Calculated properties

(100) Pt4GeSi surface in #12, 10.0 Å thin film | r2SCAN+SOC (remark: doubtful: it includes the strain energy of another functional's geometry) | surface energy: 1.28 J/m²